DFT results

| Crystal | Space group | Case | Theory | Result |
|---|---|---|---|---|
| BaMgAgGa | R3m | (11-20) surface, 4.7 Å film | HSE03+SOC | DOS near EF (about ±0.2 eV) 0.571 states/eV per atom |
| Al2PdPt8 | C2/m, monoclinic | (001) facet, film thickness 11.9 Å | PBEsol | DOS near EF (about ±0.2 eV) 0.866 states/eV per atom |
| AlYSi | P-62m, hexagonal | (10-10) facet, film thickness 18.1 Å | LDA | DOS near EF (about ±0.2 eV) 0.518 states/eV per atom |
| Al3Co2RhHf3 | P-62m, hexagonal | (10-10) facet, film thickness 11.9 Å | HSE12s | DOS near EF (about ±0.2 eV) 0.562 states/eV per atom |
| SmTlSe2 | R-3m | (11-20) surface, 4.2 Å film | PBEsol | DOS near EF (about ±0.2 eV) 2.243 states/eV per atom; spin polarization near the Fermi level 91.19 %; largest single-site spin moment (m_max) 5.343 μ_B |
| Pd3Fe | R-3m, rhombohedral | (11-20) facet, film thickness 5.4 Å | PBEsol | DOS near EF (about ±0.2 eV) 1.198 states/eV per atom; spin polarization near the Fermi level -27.24 %; largest single-site spin moment (m_max) 3.188 μ_B |
| NiK3O2 | P42/mnm, tetragonal | (100) facet, film thickness 12.0 Å | PBEsol | DOS near EF (about ±0.2 eV) 0.973 states/eV per atom; spin polarization near the Fermi level -95.40 %; largest single-site spin moment (m_max) 0.834 μ_B |
| AlWTaTi | P4mm, tetragonal | (110) facet, film thickness 9.2 Å | optB88-vdW | DOS near EF (about ±0.2 eV) 0.805 states/eV per atom |
| Mo3V5 | P4/mmm, tetragonal | (110) facet, film thickness 8.5 Å | r2SCAN | DOS near EF (about ±0.2 eV) 0.935 states/eV per atom |
| InZrTe | I4/mmm, tetragonal | (100) facet, film thickness 4.0 Å | GAM | DOS near EF (about ±0.2 eV) 1.196 states/eV per atom |
| Ir2Y3Mg | P4/mmm, tetragonal | - | PBEsol | DOS near EF (about ±0.2 eV) 0.583 states/eV per atom |
| MoNb2Ti | Fm-3m, cubic | (110) facet, film thickness 9.1 Å | r2SCAN | DOS near EF (about ±0.2 eV) 1.404 states/eV per atom |